## surface reaction AlHF$_2$_ads → AlHF_ads + F_ads on single-crystal W(110)
harmonic transition-state theory on RPBE//rev-vdW-DF2 results
log10 of the forward rate constant in s⁻¹ (200 °C): 7.6
log10 of the forward rate constant in s⁻¹ (300 °C): 8.6
log10 of the forward rate constant in s⁻¹ (400 °C): 9.2
log10 of the backward rate constant in s⁻¹ (300 °C, per site at unit coverages): 11.2
log10 of the reaction probability per collision from the gas (300 °C): 0.0

## a free-standing (112) film of 8 cation layers cut from anatase (I41/amd) TiO2, bare
one-shot HSE06 on r2SCAN+rVV10 orbitals and geometries results
remark: not checked against measurements
surface energy (mean of both faces): 0.9 J/m²

## gas-phase DEA reaction e⁻ + NbBr → Nb + Br⁻
ωB97M-V//ωB97X-D3(BJ) results
remark: not checked against measurements
thermochemical threshold energy at 0 K: 0.60 eV

## cubic CSi (F$\bar{4}$3m, #216), PKA on the C sublattice, [-0.08 -1 -0.75] knock-on in a 184-atom cell at 0 K, 4-fold coordinated by Si, launched 33° from the vector to a bonded neighbour, initial line of flight passing 0.5 Å from the C atom 3.0 Å ahead
r2SCAN molecular dynamics results
remark: not checked against measurements; the damage lies in a narrow window, as a stronger kick left none
threshold displacement energy (for any lasting damage): 28.4 eV
threshold displacement energy (for a Frenkel pair, not necessarily of the struck atom): 34.2 eV

## amorphous multicomponent oxide with In, Ga and Zn cations in a mole ratio of 1:3:2, O atom (neighbours Ga at 1.78 Å (which has 3 O), Ga at 1.90 Å (5 O), In at 2.35 Å (5 O); 3.76 Å from the defect) at an O vacancy holding one H (charge 0; as H on metal; the missing O was bonded to 1 In, 1 Ga and 1 Zn; nearest metals Zn at 1.9 Å, In at 2.2 Å, Ga at 2.9 Å, Zn at 3.3 Å and Zn at 3.7 Å)
HSE06 on r2SCAN geometries results
remark: not checked against measurements; a learned potential made the glass; this form is never the stable one in HSE06
isotropic ¹⁷O hyperfine coupling: -14.4 MHz
principal ¹⁷O hyperfine value (smallest in size): -3.9 MHz
principal ¹⁷O hyperfine value (middle in size): -4.4 MHz
principal ¹⁷O hyperfine value (largest in size): -35.0 MHz

## an O vacancy with added H near the interface of amorphous HfO2 on amorphous InGaZnO4, 1.1 Å into the amorphous HfO2 from interface 1
r2SCAN results
remark: one site in one model; a nearby site is lower; a lower state of another sort isn't counted; a lower structure may be missing; the passivant doesn't stay bonded at the defect; includes a wider rearrangement of the stack; not checked against measurements
binding energy (positive if bound) relative to interstitial H 5.6 Å into the amorphous HfO2 (Fermi level at the VBM of amorphous InGaZnO4): 2.04 eV
binding energy (positive if bound) relative to interstitial H 5.6 Å into the amorphous HfO2 (Fermi level at the CBM of amorphous InGaZnO4): 2.04 eV

## ruthenium (0001) bearing a complete H adlayer in the fcc positions, surface Ru atom (bonded to 3 H and 9 Ru, and to Al of the adsorbate; 0.1 Å above the adsorbate-free surface's top heavy atom) beside intact adsorbed AlCl3, θ = 0.99 nm⁻²
PBEsol ΔSCF on r2SCAN+rVV10 geometries results
remark: its lab check passed, but had no case like this
core-level Ru 3d5/2 binding energy (from the Fermi level, calibrated to one measured line): 279.74 eV
core-level Ru 3d5/2 binding-energy shift (relative to the substrate's own line): -0.26 eV

## third transition state in the aqueous cleavage of the Ge-O bond of Ge(OGeH3)(OH)2-OGeH3 (a cluster model of GeO2) by water, 3 further explicit waters, in pure water, associative path; at this point: H transfer
ωB97M-V/SMD//B3LYP-D4 results
Ge-O Wiberg bond order (bond to the leaving group): 0.58
intrinsic atomic orbital charge on the central Ge: 1.70 e
intrinsic atomic orbital charge on the leaving O: -0.83 e